formula & theory & remark & log10 of the upper-bound first-order rate constant (s⁻¹) in the high-pressure limit at 200 °C & log10 of the upper-bound first-order rate constant (s⁻¹) in the high-pressure limit at 300 °C & log10 of the upper-bound first-order rate constant (s⁻¹) in the high-pressure limit at 400 °C \\
\hline
gas-phase reaction BMe2(NEtMe) → BMe(NEtMe) + Me & a collision-limit estimate on ωB97M(2)//PBE0-D3(BJ) & not checked against measurements & -28.6 & -20.3 & -14.5 \\